DFT results

- LaMgRh2Si2 (P-3m1, #164): r2SCAN (remark: metallic, and in good metals electrons carry most of the heat) bulk modulus divided by modulus of rigidity 1.80, longitudinal speed of sound 5.55 km s⁻¹, S-wave velocity VS 3.14 km s⁻¹, Debye sound velocity vD 3.49 km s⁻¹, θ_Debye 396 K, minimum lattice thermal conductivity κ_min 0.95 W/mK
- Sc3Pd2Al (P4/mmm): r2SCAN (remark: metallic, and in good metals electrons carry most of the heat) bulk modulus divided by modulus of rigidity 3.59, longitudinal speed of sound 4.75 km s⁻¹, S-wave velocity VS 2.14 km s⁻¹, Debye sound velocity vD 2.42 km s⁻¹, θ_Debye 272 K, minimum lattice thermal conductivity κ_min 0.72 W/mK